Simulation summary

monoclinic PdGeS4 [P2/m] by r2SCAN+D3(BJ) → E_f -0.37 eV per atom
trigonal VSnS3Se [P3m1] by DFT (LDA) (remark: doubtful: it includes the strain energy of another functional's geometry) → E_f -0.43 eV per atom
rhombohedral Ba2IrAl [R3m] by DFT (r2SCAN) → E_f -0.43 eV per atom
monoclinic NaCu7O4 [C2/m] by DFT (r2SCAN) → E_f -0.63 eV per atom
monoclinic RuBi2 [C2/m] by DFT (LDA) → E_f 0.13 eV per atom
trigonal PtRhNi [P3m1] by DFT (PBEsol) → E_f 0.07 eV per atom
monoclinic NaLiMnS2 [Cm] by PET-OMat-S (machine-learned potential) → E_f -1.01 eV per atom
HgZn4Se2Te3 [R3m] by SCAN (remark: doubtful: it includes the strain energy of another functional's geometry) → E_f -0.48 eV per atom
rhombohedral PtZnPb2O6 [R3], R3 ordered phase, 40% dissimilar pairs by mBEEF (remark: doubtful: it includes the strain energy of another functional's geometry) → E_f -1.04 eV per atom
tetragonal ZrGe4SiN8 [I-4] by PET-OMat-S (machine-learned potential) → E_f -0.36 eV per atom
tetragonal MgPb2ZnS4 [I-4] by PET-OMat-S (machine-learned potential) (remark: doubtful: it relaxed to a cell whose proportions differ from the given one's by over 8%) → E_f -0.70 eV per atom
hexagonal NbCoPb [P-62m] by SevenNet-0 (machine-learned potential) → E_f 0.23 eV per atom
InSb2Se [P-1] by DFT (PBEsol) → E_f -0.16 eV per atom
BaLa5S8 [I-4] by WC (remark: doubtful: it includes the strain energy of another functional's geometry) → E_f -2.33 eV per atom
Zn5CdSnO8 [Immm] by hybrid DFT (HSE06) → E_f -1.38 eV per atom
monoclinic Cd3PbS2Te2 [Pm] by DFT (r2SCAN) → E_f -0.51 eV per atom
orthorhombic GaVSe4 [Pnc2] by DFT (r2SCAN) → E_f -0.47 eV per atom
trigonal Nb3WC2N2 [P3m1] by WC → E_f -0.78 eV per atom
monoclinic Ba2AlSiP [P2_1/m] by DFT (PBEsol) → E_f -0.63 eV per atom
rhombohedral UB2C [R-3m] by DFT (LDA) → E_f -0.33 eV per atom
YRh2Zn3 [P6/mmm] by DFT (r2SCAN) → E_f -0.59 eV per atom
hexagonal La3CuPbS7 [P6_3] by vdW-DF3-opt2 (remark: doubtful: it includes the strain energy of another functional's geometry) → E_f -1.61 eV per atom
tetragonal Cu3SbTe4 [I-42m] by PET-OMat-S (machine-learned potential) → E_f -0.07 eV per atom
rhombohedral AlB3Sb4 [R3m] by SCAN (remark: doubtful: it includes the strain energy of another functional's geometry) → E_f 0.38 eV per atom
CdGaBiTe [R3m] by DFT (r2SCAN) → E_f -0.27 eV per atom
rhombohedral ScIn3AlN5 [R3m] by SevenNet-0 (machine-learned potential) → E_f -0.52 eV per atom
TiNbPt3Al3 [Pmm2] by BLYP (remark: doubtful: it includes the strain energy of another functional's geometry) → E_f -0.63 eV per atom
rhombohedral VSb3Te8 [R-3m] by vdW-DF (remark: doubtful: it includes the strain energy of another functional's geometry) → E_f -0.02 eV per atom
tetragonal K2Li2SeTe [P4mm] by SevenNet-0 (machine-learned potential) → E_f -1.15 eV per atom
tetragonal V4FeS4 [I4/m] by DFT (PBEsol) → E_f -0.96 eV per atom
monoclinic C6H8Cl2N2Pt [P2/c] by rVV10 → E_f -0.26 eV per atom
Ag2Cu3 [I4/mmm] by PET-MAD-S 1.6 (machine-learned potential) → E_f 0.10 eV per atom